formula, space group, system, functional, remark, result
monoclinic InGaAlAs3, Cm, -, SCAN, doubtful: it includes the strain energy of another functional's geometry, heat of formation -0.43 eV atom⁻¹
Pd2AgCu3, P4/mmm, -, BEEF-vdW, -, average volume per atom 14.5 Å3/atom
AgCuCdSiTe4, I-4, "+2% biaxial strain in the (110) plane, other dimensions held", r²SCAN, -, min. optical phonon freq. at Γ (imag. as negative) 37.69 cm⁻¹
trigonal Zr3SSeTe4, P3m1, -, HSE, -, average DOS within approximately ±0.2 eV of the Fermi level 0.114 states/eV per atom